Calculated properties

At the r2SCAN+rVV10 level, K2SrThSe4 in P2/m shows a mean Bader basin volume (K) of 21.9 Å³, a mean Bader basin volume (Sr) of 19.4 Å³, a mean Bader basin volume (Th) of 22.5 Å³ and a mean Bader basin volume (Se) of 41.8 Å³.
At the r2SCAN+U level, CoTa₂O₆ (cobalt(II) tantalate) in P4₂/mnm shows an electrons per atom (filled shells, Co 3d) of 7.1, a band centre from the valence band top (filled shells, Co 3d) of -2.33 eV, an electrons per atom (filled shells, Ta 5d) of 2.3, a band centre from the valence band top (filled shells, Ta 5d) of -4.38 eV, an electrons per atom (filled shells, O 2p) of 5.0 and a band centre from the valence band top (filled shells, O 2p) of -3.05 eV.
According to DFT-r2SCAN, the 119Sn Mössbauer spectrum of GaNpSn₂Br₈ in P2/m has an isomer shift against CaSnO3 or SnO2 (Sn) of 4.19 mm/s, a quadrupole splitting (Sn) of 0.31 mm/s, a field gradient Vzz (Sn) of -3.77 ×10²¹ V/m² and a field gradient's asymmetry (Sn) of 0.22.
At the DFT-r2SCAN level, TiGa₂ in Cmmm shows a plasma frequency of 3.79 eV, a rms Fermi velocity of 4.91 ×10⁵ m/s, a resistivity times mean free path of 17.7 ×10⁻¹⁶ Ω m², a lowest plasma frequency of 3.16 eV, a highest plasma frequency of 4.09 eV and a resistivity times mean free path along best axis of 14.2 ×10⁻¹⁶ Ω m².
At the DFT-r2SCAN level, LaYPdZn in Amm2 shows an absorption of a small sphere in water (400 to 700 nm) of 26 μm²/μm³ and an absorption of a small sphere in water (700 to 1350 nm) of 5.8 μm²/μm³.
At the DFT-r2SCAN level, Y₄Ag₃Au in P4/mmm shows an elastic constant (C11) of 115 GPa, an elastic constant (C12) of 59.7 GPa, an elastic constant (C13) of 58.8 GPa, an elastic constant (C33) of 113 GPa, an elastic constant (C44) of 34.5 GPa and an elastic constant (C66) of 34.5 GPa.
According to DFT-r2SCAN, YNiAl₄ in Cmcm has an elastic constant (C11) of 192 GPa, an elastic constant (C12) of 44.3 GPa, an elastic constant (C13) of 75.3 GPa, an elastic constant (C22) of 198 GPa, an elastic constant (C23) of 57.9 GPa and an elastic constant (C33) of 155 GPa.
According to DFT-r2SCAN, La₂₁V₈C₁₂Bi₇ in Fm3̄m has a nearest neighbours (V–C) of 2.01 Å, a nearest neighbours (La–C) of 2.57 Å and a nearest neighbours (La–Bi) of 3.46 Å.
At the DFT-r2SCAN level, AgZn₂AlS₄ in I4̄2m shows a field gradient Vzz (Ag) of 3.08 ×10²¹ V/m², a field gradient's asymmetry (Ag) of 0.00, a field gradient Vzz (Zn) of 1.25 ×10²¹ V/m², a field gradient's asymmetry (Zn) of 0.00, a quadrupole coupling size (Zn) of 3.69 MHz and a highest NQR line (Zn) of 1.11 MHz.
According to r2SCAN+rVV10, C₃₄H₂₂N₆O₁₄Zn₄ in P1̄ has a bulk over shear modulus of 3.04, a longitudinal sound speed of 5.14 km/s, a transverse sound speed of 2.46 km/s, a mean sound speed of 2.77 km/s, a Debye temperature of 385 K and a minimum lattice thermal conductivity of 1.2 W/(m K).
At the DFT-r2SCAN level, LiCa₃Si₂N₅ in C2/c shows a formation energy of -1.33 eV per atom.
At the DFT-r2SCAN level, Sc₂ZrZnN in P4/mmm shows a mean Bader basin volume (Sc) of 11.8 Å³, a mean Bader basin volume (Zr) of 17.3 Å³, a mean Bader basin volume (Zn) of 30.4 Å³ and a mean Bader basin volume (N) of 13.5 Å³.
According to DFT-r2SCAN, Ba₂NbO₄ in I4/mmm has a shear modulus of 54.7 GPa, a Young's modulus of 143 GPa, a Poisson ratio of 0.31, a density of 6.36 g/cm³, a hydrostatic bulk modulus of 122 GPa and a universal anisotropy index of 0.33.
At the r2SCAN+rVV10 level, YAgMgTe₃ in P2₁/m shows an electron density of states mass of 0.62 m_e, an effective density of conduction states at 300 K of 1.2e+19 per cm³, a distance to the next conduction band of 0.46 eV, a hole mass of 0.47 m_e, a hole density of states mass of 0.75 m_e and an effective density of valence states at 300 K of 1.6e+19 per cm³.
According to r2SCAN+U, LuMn₂O₅ in Pbam has a largest spin moment within a sphere of 3.27 μB and a best other order less best altermagnet of -4.5 meV per magnetic atom.
According to r2SCAN+U, Bi₅FeTi₃O₁₅ in P2₁ has a nearest neighbours (Ti–O) of 1.76 Å, a nearest neighbours (Fe–O) of 1.94 Å and a nearest neighbours (Bi–O) of 2.18 Å.
According to DFT-r2SCAN, Ag₆Au₂Al in C2/m has an interband ε2 (0.5 eV) of 96, an interband ε2 (0.75 eV) of 40, an interband ε2 (1 eV) of 25, an interband ε2 (1.25 eV) of 23, an interband ε2 (1.5 eV) of 14 and an interband ε2 (2 eV) of 8.5.
According to DFT-r2SCAN, Sc₃Zr₃FeSb₂ in P6̄2m has a sizes of spin moments (with spin-orbit coupling, Fe) of 2.22 μB and a net spin moment (with spin-orbit coupling) of 3.06 μB per formula unit.
According to DFT-r2SCAN, SrSnSi in C2/m has an interband ε2 (3 eV) of 23 and an interband ε2 (5 eV) of 7.0.
According to r2SCAN+rVV10, C₁₇H₁₆N₄S in P1̄ has a mean Bader basin volume (C) of 10.0 Å³, a mean Bader basin volume (H) of 6.0 Å³, a mean Bader basin volume (N) of 15.2 Å³ and a mean Bader basin volume (S) of 31.6 Å³.
According to GW (G0W0 from HSE06), Ag2HgSiTe2Se2 in Fmm2 has a calculated least direct gap of 1.03 eV, a quasiparticle weight at valence top of 0.77, a quasiparticle weight at conduction bottom of 0.79, a calculated band gap with spin-orbit coupling of 0.94 eV and a calculated least direct gap with spin-orbit coupling of 0.98 eV.
According to DFT-r2SCAN, Mg₇Au in Fm3̄m has a formation energy of -0.11 eV per atom.
At the DFT-r2SCAN level, La4Cu3MoO12 in P21/m shows a Curie Weiss temperature of -235 K.
According to DFT-r2SCAN, Na2PdP2O7 in C2/c has an elastic constant (C44) of 40.4 GPa, an elastic constant (C55) of 25.9 GPa, an elastic constant (C66) of 24.8 GPa, an elastic constant (C15) of 10.2 GPa, an elastic constant (C25) of -2.0 GPa and an elastic constant (C35) of 26.9 GPa.